First-principles data

Q: What does r2SCAN+rVV10 give for YInSeS (R3m)?
A: The energy of formation is -1.55 eV per atom.

Task: estimate the DFT-HSE06 result for the (001) facet of C13H14Cl2N2Pb (P2_1/m) (terminated by 2 H over 2 H and Cl, from the bulk band edges).
Answer: ionization potential 6.06 eV

Q: What does r2SCAN with HSE06 band edges give for a vacant tellurium site (Va_Te) in Ag2Ga2TeS3 (C2) (in the growth that favours it most)?
A: The formation energy with Fermi level in mid gap is 1.97 eV.

Q: What does DFT-r2SCAN give for a random alloy of YInO3 (Ia-3)?
A: The volume is 14.0 Å³ per atom.